Calculated properties

crystal, symmetry, case, theory, lattice constant a [Å], lattice constant b [Å], lattice constant c [Å], density [g/cm³], mean distance to the nearest neighbour [Å], shortest distance from Ti to its first shell of neighbours [Å]
Ru₂TiHfO₈, "P2/m, monoclinic", +1.2% uniaxial strain along [100], r2SCAN, 4.678, 3.098, 9.174, 6.951, 1.987, 1.984
Ti4TaGa4Al, C2/m, +2% uniaxial strain along [001], PBE, 8.976, 3.946, 9.125, 6.970, 2.803, 2.792